Calculated properties

Q: What does DFT-r2SCAN give for a neutral Y vacancy (12-fold site) in Y6Ga2Al (P-62m) (27-atom cell, from the pure elements)?
A: The defect formation energy is 1.63 eV.

Q: What does SOGGA give for neutral nickel on the iridium site (Ni_Ir) in rhombohedral iridium nickel boride Ir3NiB3 (#148) (28-atom cell, μ_i = μ_i(pure element)) (remark: doubtful: it includes the strain energy of another functional's geometry)?
A: The defect formation energy is 0.13 eV.

Q: What does SevenNet-0 (machine-learned potential) give for a neutral N vacancy (next to 5 Hf and 1 Nb) in Hf4NbN5 (I4/m) (30-atom cell, from the pure elements)?
A: The defect formation energy is 2.56 eV.

Task: estimate the PET-OMAD-S (machine-learned potential) result for a neutral interstitial boron atom (B_i) in monoclinic Y6C3Se2 (#12) (33-atom cell, μ_i = μ_i(pure element)).
Answer: defect formation energy 0.76 eV

Q: What does SevenNet-0 (machine-learned potential) give for a neutral manganese vacancy (V_Mn) in tetragonal MnPd6In intermetallic (#123) (32-atom cell, μ_i = μ_i(pure element))?
A: The defect formation energy is 1.87 eV.

Task: estimate the r2SCAN+rVV10 result for a neutral S vacancy (site 3 of 4) in Y2MnS4 (Cmc21) (28-atom cell, from the pure elements) (remark: not the ground state).
Answer: defect formation energy 4.80 eV

Task: estimate the PET-OMAD-S (machine-learned potential) result for neutral gallium on the copper site (Ga_Cu) in orthorhombic Au4CuGa2 intermetallic (#55) (28-atom cell, μ_i = μ_i(pure element)).
Answer: defect formation energy -0.10 eV

Q: What does MACE-MPA-0 (machine-learned potential) give for a neutral interstitial hydrogen atom (H_i) in cubic calcium copper oxide CaCu7O12 (#204) (40-atom cell, μ_i = μ_i(pure element))?
A: The defect formation energy is -1.14 eV.

Q: What does DFT-r2SCAN give for a neutral tellurium vacancy (V_Te) (site 3 of 3) in monoclinic SnGe4S2Te3 (#8) (30-atom cell, μ_i = μ_i(pure element))?
A: The defect formation energy is 1.92 eV.

Task: estimate the PET-OMat-S (machine-learned potential) result for a neutral sulfur vacancy (V_S) (5-fold site) in orthorhombic barium calcium zinc sulfide BaCaZnS3 (#63) (36-atom cell, μ_i = μ_i(pure element)).
Answer: defect formation energy 3.04 eV

Q: What does DFT-PBEsol give for a neutral B interstitial in Y3PdIn2Al3 (P31m) (27-atom cell, from the pure elements)?
A: The defect formation energy is 1.34 eV.

Q: What does DFT-r2SCAN give for a neutral nickel vacancy (V_Ni) in cubic MgHfNi4 intermetallic (#216) (24-atom cell, μ_i = μ_i(pure element))?
A: The defect formation energy is 2.03 eV.

Q: What does SevenNet-l3i5 (machine-learned potential) give for a neutral palladium vacancy (V_Pd) (9-fold site) in pašavaite (Pd3Pb2Te2) (28-atom cell, μ_i = μ_i(pure element))?
A: The defect formation energy is 0.73 eV.

Q: What does LAK give for a neutral oxygen vacancy (V_O) (2-fold site) in monoclinic aluminum oxide Al2O3 (#8) (30-atom simulation cell, O-rich chemical potentials) (remark: doubtful: it includes the strain energy of another functional's geometry)?
A: The defect formation energy is 5.98 eV.

Task: estimate the TM result for a neutral magnesium vacancy (V_Mg) in tetragonal MgScIrPt intermetallic (#99) (32-atom cell, μ_i = μ_i(pure element)) (remark: doubtful: it includes the strain energy of another functional's geometry).
Answer: defect formation energy 3.08 eV

Task: estimate the MS-PBEl result for neutral interstitial rubidium (Rb_i) in monoclinic rubidium sodium silver antimonide RbNaAgSb (#11) (32-atom cell, μ_i = μ_i(pure element)) (remark: doubtful: it includes the strain energy of another functional's geometry).
Answer: defect formation energy 1.66 eV